{"formula": "gaseous ScBr", "xc": "ωB97M(2)//PBE0-D3(BJ)", "remark": "a ground state's spin is unsure", "singlet–triplet gap, E(triplet) − E(singlet) [kJ mol⁻¹]": -6.5}
{"formula": "gaseous Rh(NH2NH)Cl2", "xc": "ωB97M-V//ωB97X-D3(BJ)", "triplet energy relative to the singlet state [kJ mol⁻¹]": 26.7}
{"formula": "gaseous CoCp(CO)(NCMe)", "case": "NCMe: acetonitrile", "xc": "ωB97M(2)//PBE0-D3(BJ)", "remark": "a ground state's spin is unsure", "singlet–triplet gap, E(triplet) − E(singlet) [kJ mol⁻¹]": 150.3}
{"formula": "gaseous Ni(tmeda)(SiH3)Cl", "case": "tmeda: tetramethylethylenediamine", "xc": "ωB97M-V//ωB97X-D3(BJ)", "triplet energy relative to the singlet state [kJ mol⁻¹]": 4.5}
{"formula": "gaseous Ni(dmamp)2", "case": "dmamp: 1-dimethylamino-2-methyl-2-propoxo", "xc": "ωB97M(2)//PBE0-D3(BJ)", "remark": "a ground state's spin is unsure", "singlet–triplet gap, E(triplet) − E(singlet) [kJ mol⁻¹]": 71.0}
{"formula": "gaseous WOF2", "xc": "ωB97M-V//PBE0-D3(BJ)", "energy of the triplet relative to the singlet [kJ/mol]": 24.2}
{"formula": "gaseous CoH(NH2)(CO)2(NO)", "xc": "PBE0-D3(BJ)//ωB97X-D3(BJ)", "remark": "spin-contaminated; a species has a lower, rearranged form", "triplet energy relative to the singlet state [kJ mol⁻¹]": 35.5}
{"formula": "gaseous RhHBr2", "xc": "r²SCAN-D4//PBE0-D3(BJ)", "remark": "a ground state's spin is unsure", "singlet–triplet gap, E(triplet) − E(singlet) [kJ mol⁻¹]": -19.8}
{"formula": "gaseous Rh(EtCp)(CO)", "xc": "PBE0-D3(BJ)//ωB97X-D3(BJ)", "triplet energy relative to the singlet state [kJ mol⁻¹]": 3.0}
{"formula": "gaseous IrH(SiH3)Cl3", "xc": "ωB97M-V//ωB97X-D3(BJ)", "remark": "a ground state's spin is unsure; a species has a lower, rearranged form; strong spin-orbit coupling is left out", "triplet energy relative to the singlet state [kJ mol⁻¹]": 16.5}
{"formula": "gaseous [Mo(NH2)5]2", "xc": "ωB97M-V//PBE0-D3(BJ)", "remark": "spin-contaminated; a ground state's spin is unsure", "singlet–triplet gap, E(triplet) − E(singlet) [kJ mol⁻¹]": 0.0}
{"formula": "gaseous NiH(NH2)Cl2", "xc": "PBE0-D3(BJ)//ωB97X-V", "remark": "spin-contaminated; a species has a lower, rearranged form", "triplet energy relative to the singlet state [kJ mol⁻¹]": 11.6}